| formula | symmetry | case | functional | remark | result |
|---|---|---|---|---|---|
| intermetallic Ca4AuCu | I422, No. 97 | +2% biaxial strain in the (001) plane | r2SCAN+SOC | - | average volume per atom 29.6 Å^3/atom |
| PtPd2Cd | P4/mmm | - | PBEsol+DMFT | - | calculated bandgap energy 0.00 eV |
| strontium calcium sulfide (Sr3CaS4) | Pm-3m, No. 221 | - | r2SCAN | - | average volume per atom 26.6 Å^3/atom |
| GaBNAs | Pmc21, No. 26 | - | PBEsol | without LO-TO splitting | maximum zone-center phonon frequency (no LO-TO splitting) 847 cm^-1 |
| cesium tin hydride (CsSnH) | Ama2, No. 40 | - | BLYP | without LO-TO splitting | maximum zone-center phonon frequency (no LO-TO splitting) 1390 cm^-1 |
| Nb3Mo3Al2 | R32 | - | mBEEF | - | electronic density of states near the Fermi level (within about 0.2 eV) 0.900 states/eV per atom |
| chromium aluminum gallium carbide (Cr6Al2GaC3) | C2/m, No. 12 | - | PBEsol | - | electronic density of states near the Fermi level (within about 0.4 eV) 0.880 states/eV per atom; spin polarization around the Fermi energy -8.71 %; VRH shear modulus G 86.55 GPa; aggregate Young's modulus Y (VRH) 225.3 GPa; largest normal-mode wavenumber at the simulation cell's Brillouin-zone center 744.7 cm^-1; largest local magnetic moment (spin contribution) 0.608 μ_B |
| cesium mercury indium bromide (CsHgInBr6) | P312, No. 149 | on the lattice of CsHgInCl6 | HSE12 | - | calculated bandgap energy 4.03 eV |
| TiSb2 (titanium diantimonide) | I4/mmm, No. 139 | - | PBEsol | - | phonon-limited in-plane resistivity ρ_ab at 300 K 27.05 micro-ohm cm; c-axis resistivity due to electron-phonon scattering at 300 K 32.11 micro-ohm cm; electron-phonon mass enhancement parameter λ 0.674; electron mean free path at 300 K 4.399 nm |
| lithium cadmium indium selenide (LiCdInSe3) | Cm, No. 8 | -1.2% biaxial strain in the (001) plane | M05-2X | - | calculated smallest valence-to-conduction band gap at the same k-point 4.357 eV |
| Ba2Cu2STeSe | Cm | - | PBEsol | - | calculated smallest valence-to-conduction band gap at the same k-point 0.869 eV |
| SnSi4 | I-4m2 | on the lattice of GeSi4 | r2SCAN | without LO-TO splitting | maximum zone-center phonon frequency (no LO-TO splitting) 535 cm^-1 |
| lithium gallium rhodium oxide (Li2GaRhO4) | P2/m, No. 10 | - | SevenNet-0 (machine-learned potential) | - | VRH shear modulus G 49.32 GPa; aggregate Young's modulus Y (VRH) 130.5 GPa; Poisson's ratio (Hill) 0.323; polycrystalline longitudinal sound velocity 5.884 km/s; speed of sound (shear waves, polycrystal) 3.007 km/s; Debye temperature (elastic) 473.0 K |
| BeP | C2/m | - | r2SCAN | - | average volume per atom 14.9 Å^3/atom |
| In3Ga3Sb2As3P | Cm, No. 8 | - | r2SCAN | - | mean separation ⟨d⟩ between phosphorus and its 4 closest neighbors 2.488 Å; mean separation ⟨d⟩ between arsenic and its 4 closest neighbors 2.563 Å |
| intermetallic ZrTiMo | I4mm, No. 107 | - | PBEsol | - | ρ × λ parallel to the c axis 13.64 10⁻¹⁶ Ω m² |
| stannite Cu2HgGeTe4 | I-42m | - | SevenNet-0 (machine-learned potential) | - | average volume per atom 29.6 Å^3/atom |
| RbIF | I4/mmm, No. 139 | on the lattice of CsIF | HSE06 | without LO-TO splitting | maximum zone-center phonon frequency (no LO-TO splitting) 233 cm^-1 |
| barium scandium oxide (Ba2Sc2O5) | P4/mmm, No. 123 | at 9 GPa | PBEsol | - | average volume per atom 14.3 Å^3/atom |
| hafnium aluminum carbide (HfAlC2) | P4/mmm, No. 123 | -2.4% uniaxial strain along [001] | HISS | - | calculated bandgap energy 0.00 eV |
| intermetallic Ru2Rh4In5Ga | I4mm, No. 107 | +3% uniaxial strain along [110] | PET-MAD-S 1.6 (machine-learned potential) | - | average volume per atom 16.1 Å^3/atom |
| indium gallium nitride (InGa3N4) | Pmm2, No. 25 | - | PET-OMat-S (machine-learned potential) | - | average volume per atom 12.8 Å^3/atom |
| wurtzite CdTe | P63mc | at 8 GPa | r2SCAN | - | ΔV/V_0 -13.27 % |
| B5N2As3 | R3m, No. 160 | at 3 GPa | PET-OMat-S (machine-learned potential) | without LO-TO splitting | maximum zone-center phonon frequency (no LO-TO splitting) 1090 cm^-1 |